Simulation summary

compound & system & method & remark & weight of the assigned motion in the band [%] \\
\hline
OH-terminated α-cristobalite SiO2(101) with 4.9 single Si-OH groups per nm² & band of the rock of CH3 bonded to N (mixed with the bend of CH bonded to two C and Hf; the 3rd highest in wavenumber of 3 such; 4 modes per cell) at the reacting site after the step O-H* + HfCp(NMe2)3 → O-Hf(C5H5)(NMe2)2* + HNMe2, cell covering 1.6 square nanometres & r2SCAN+rVV10 & the product may have lower forms & 67 \\
dimerized Si(100) slab (2×1 reconstruction, one terminal H per dimer atom) & band of the rock of CH3 bonded to N (the highest in wavenumber of 3 such; 2 modes per cell) at the reacting site after the step Si-H* + HfCp(NMe2)3 → Si-Hf(C5H5)(NMe2)2* + HNMe2, cell covering 1.2 square nanometres & r2SCAN+rVV10 & the product may have lower forms & 52 \\
(0001) surface of β-Si3N4 bearing 6.0 NH2 and 6.0 NH per square nanometer & band of the bend of CH bonded to two C and Hf (mixed with the C-C stretch of CH bonded to two C and Hf; the 2nd highest in wavenumber of 5 such; 2 modes per cell) at the reacting site after the step N-H* + HfCp(NMe2)3 → N-Hf(C5H5)(NMe2)2* + HNMe2, cell covering 1.5 square nanometres & r2SCAN+rVV10 & the product may have lower forms & 79 \\
AlN(0001) surface with 75% of the surface Al sites terminated by NH2 and 25% by NH3 & band of the wag of NH2 bonded to Al (mixed with the rock of NH2 bonded to Al; the 2nd highest in wavenumber of 3 such; 2 modes per cell), cell covering 1.0 square nanometres & r2SCAN+rVV10 & the slab has an unscreened polarization field & 48 \\
uncovered (0001) face of ruthenium & band of the rock of CH3 bonded to C (mixed with the twist of CH2 bonded to C and S; the higher in wavenumber of 2 such; one mode per cell) at the reacting site after the step EtSH → SEt* + H* (EtSH dissociates at a bond to H), cell covering 1.0 square nanometres & r2SCAN+rVV10 & the product may have lower forms & 42 \\
GaN(10-10), with one F on each top Ga and one H on each top N & band of the antisymmetric Ga-N stretch of NH bonded to three Ga (mixed with the skeletal bend at NH bonded to three Ga; skeletal bend at Ga bonded to F and three N; 11 modes per cell), 1.0 nm² cell & r2SCAN+rVV10 & less sure, as it couples to atoms that were held & 60 \\
amorphous Si2N2O with 1.7 NH2, 3.4 OH and 3.4 NH per nm² & band of the rock of NH2 bonded to Si (mixed with the motion of the slab's own bonds; the higher in wavenumber of 2 such; one mode per cell), 1.2 nm² cell & r2SCAN+rVV10 & one small patch, and a learned potential made the glass & 54 \\
bare monoclinic HfO2(-111) & band of the antisymmetric deformation of CH3 bonded to N (the lower in wavenumber of 2 such; 2 modes per cell) at the reacting site after the step SiMe3(NMe2) → SiMe3* + NMe2*, 1.3 nm² cell & r2SCAN+rVV10 & the product may have lower forms & 73 \\